DFT results

gallium monoarsenide (F-43m), substitutional Ge on the Ga site at the As-core 30° Shockley partial, Burgers vector 1/6⟨112⟩, line along ⟨110⟩, glide plane (111), core structure: glide set, with its core atoms paired along the line, one defect per 16.0 Å of line / HSE06 on r2SCAN geometries (remark: the same calculation in r2SCAN missed its lab check in Si; only the best place tried, as it's hardly bound or is repelled; includes the potential of a charged line, which depends on the cell) / binding energy to the dislocation (positive if they attract, charge +1): 0.02 eV
carborundum (F-43m), In_Si substitutional defect in the Si core of a pure-edge Lomer dislocation, Burgers vector 1/2⟨110⟩, line along ⟨110⟩, glide plane (001), core structure: 5/7 ring, one defect per 12.3 Å of line / DFT (r2SCAN) (remark: this method missed its lab check in Si; the crystal between the cell's cores is strongly sheared) / binding energy to the dislocation (positive if they attract, charge -1): 1.75 eV / binding energy to the dislocation (positive if they attract, charge 0): 1.99 eV
elemental silicon (Fd-3m), substitutional Al on the Si site at the 90° Shockley partial dislocation, Burgers vector 1/6⟨112⟩, line along ⟨110⟩, glide plane (111), core structure: glide set, with the single-period reconstruction, one defect per 15.4 Å of line / HSE06 on r2SCAN geometries (remark: the same calculation in r2SCAN missed its lab check) / binding energy to the dislocation (positive if they attract, charge -1): 0.48 eV
aluminium nitride (P6_3mc), substitutional As on the N site at a mixed-type threading dislocation with b = a + c, Burgers vector 1/3⟨11-23⟩, line along [0001], glide plane (1-100), lowest core structure found, one defect per 10.0 Å of line / HSE06 on r2SCAN geometries (remark: the same calculation in r2SCAN missed its lab check in Si; the core shifts or is rebuilt, so it depends on the defects' spacing; may not be converged with the cell's size) / binding energy to the dislocation (positive if they attract, charge 0): 3.56 eV / binding energy to the dislocation (positive if they attract, charge +2): 7.04 eV / binding energy to the dislocation (positive if they attract, charge +1): 4.95 eV
Ta (Im-3m), Co on Ta's site at the ⟨100⟩ edge dislocation, Burgers vector ⟨100⟩, line along ⟨011⟩, glide plane (011), one defect per 9.3 Å of line / DFT-PBEsol (remark: the same calculation in r2SCAN missed its lab check) / binding energy to the dislocation (positive if they attract): 1.79 eV
gallium monophosphide (F-43m), substitutional Si on the Ga site at the P-core 90° Shockley partial, Burgers vector 1/6⟨112⟩, line along ⟨110⟩, glide plane (111), core structure: glide set, with the double-period reconstruction, one defect per 15.4 Å of line / HSE06 on r2SCAN geometries (remark: the same calculation in r2SCAN missed its lab check in Si; includes the potential of a charged line, which depends on the cell) / binding energy to the dislocation (positive if they attract, Fermi level at mid-gap, charge -1 at the core and +1 in the bulk): 0.17 eV / binding energy to the dislocation (positive if they attract, charge +1): 0.06 eV
GaN (P63mc), Co on Ga's site at the threading edge (a-type) dislocation, Burgers vector 1/3⟨11-20⟩, line along [0001], glide plane (1-100), core structure: 5/7 ring, one defect per 10.4 Å of line / dielectric-dependent r2SCAN hybrid on r2SCAN geometries (remark: the same calculation in r2SCAN missed its lab check in Si) / binding energy to the dislocation (positive if they attract, Fermi level 51% of the way up the gap, charge +1 at the core and -1 in the bulk): 1.56 eV
Ge (Fd-3m), Si on Ge's site at the Lomer edge dislocation, Burgers vector 1/2⟨110⟩, line along ⟨110⟩, glide plane (001), core structure: 5/7 ring, one defect per 16.1 Å of line / DFT (r2SCAN) (remark: this method missed its lab check in Si; the clean dislocation would itself be charged; the crystal between the cell's cores is strongly sheared) / binding energy to the dislocation (positive if they attract, charge 0): 0.15 eV